Calculations on Ti6Ta3Pb4C6Sb2 (C2/m) with DFT (r2SCAN) yield an E_f of -0.6 eV per atom.